DFT results

RaCO₃ [R3m]; r2SCAN; max. k_t² 11.8 %; largest d33 over all crystal orientations 25.0 pC/N; maximum longitudinal piezoelectric constant e33 0.51 C m⁻²; largest g33 over all crystal orientations 364.4 mV m/N; hydrostatic charge constant (dh) 15.9 pC/N; largest shear piezoelectric strain constant 23.7 pC/N
NaGeBr3 [R3c]; r²SCAN+rVV10; max. k_t² 30.5 %; largest d33 over all crystal orientations 37.5 pC/N; maximum longitudinal piezoelectric constant e33 0.65 C m⁻²; highest e31,f of a substrate-clamped film 0.13 C m⁻²; largest g33 over all crystal orientations 411.2 mV m/N; highest thin-film figure of merit for energy harvesting (e31,f²/ε) 0.2 GPa
AuCu3-type ThSn₃ [Pm3̄m]; r2SCAN; density 9.15 g/cm³; energy relative to competing phases 18 meV atom⁻¹; cohesive energy per atom 4.35 eV atom⁻¹; D(EF) 0.69 per eV per atom [measured: density = 9.3 g/cm³ (L12, 298 K, X-ray powder diffraction)]
CsBrF [I4/mmm], gap: HSE06, wavelength: 589, thickness: 500; r²SCAN with independent particles and HSE06's gap; IPA optical dielectric constant 3.05
LiZnGe [F4̄3m]; r2SCAN; net spin moment 0.00 μ_B/atom
YPd₂Sb [Fm3̄m]; r2SCAN; solar absorptance of a flat surface 49 %; plasmonic FOM (−Re ε/Im ε) at 633 nm 0.19; reflectance (633 nm) 62 %; T_vis (daylight, 10 nm thick film) 32 %; reflectivity difference ΔR between polarisations at λ = 633 nm 0 points; middle principal plasma frequency normalised by the highest 1
Zn₃SiAs₂Te₂ [C2]; r²SCAN+rVV10; formation energy -0.32 eV atom⁻¹
LiPO₂F₂ [C2/m]; r2SCAN; formation energy -2.70 eV atom⁻¹
Al₂S₃ [R3̄c]; r²SCAN+rVV10; formation energy -1.23 eV atom⁻¹ [measured: Al2S3 (P61): formation enthalpy = -172.9 kcal/mol (298 K, combustion microbomb calorimetry)]
monoclinic HfO₂ [P2₁/c]; r²SCAN+rVV10; calculated band-gap energy 4.59 eV [measured: band gap = 5.8 eV (monoclinic)]
CHPO [Pmn2₁]; r2SCAN; net spin moment 0.00 μ_B/atom
TaNS [Pmmn]; r²SCAN, of the electrons alone, at long wavelengths; real part of the refractive index 2.974; optical anisotropy Δn 1.265